Compound; Symmetry; Case; Theory; Remark; Result; measured
Al2PBi; R-3m; -; DFT-PBEsol; -; formation energy -0.1 eV/atom; -
TaNbW5Mo; R3m; under biaxial strain of +1.6% in the (0001) plane, other dimensions fixed; DFT-PBEsol; doubtful; density of states within about 0.2 eV of the Fermi level 0.395 states/eV per atom; -
ordered Ge1.5Si1.5N4; C2; uniaxial strain ∥ [001]: +2.4%; DFT (LDA); -; "energy relative to the unstrained cell 3.699 meV/atom; uniaxial stress, positive in tension 4.883 GPa"; -
Ba2Y2Mn4O11; Cmmm; -; PBE+U; -; volume 13 Å³/atom; -
LiCH3O3; Pna21; at p = 2 GPa; PBE+D3; -; calculated smallest direct gap 5.291 eV; -
Mg4HfTiO8; C2/m; -; rVV10; doubtful: it includes the strain energy of another functional's geometry; formation energy -3.1 eV/atom; -
CaMnS3; P63mc; -; DFT-r2SCAN; -; net magnetic moment 0.6 μB/atom; -
W2Mo2Se7Te; P3m1; +1% biaxial strain in the (0001) plane; DFT (LDA); -; calculated smallest direct gap 1.146 eV; -
ordered Sr0.5Ca0.5F2; R-3m; +3% biaxial strain parallel to (0001); GW (G0W0 from PBE); -; calculated band gap 10.1 eV; -
manganosite (manganous oxide); -; -; RPBE; not the ground state; "density of states within about 0.2 eV of the Fermi level 0.311 states/eV per atom; mean Fermi velocity 2.890 10⁵ m/s; spin polarisation near the Fermi level 44.76 %; largest spin moment on one atom 4.348 μB"; ordered moment 5 μB (for Mn, neutron diffraction)
gallium(III) antimonide; P6/mmm; -; WC; -; "density of states within about 0.2 eV of the Fermi level 0.476 states/eV per atom; mean Fermi velocity 11.31 10⁵ m/s"; -
NbMo3; P-1; -; DFT-r2SCAN; doubtful: it includes the strain energy of another functional's geometry; energy relative to the P2/m order -8.328 meV/atom; -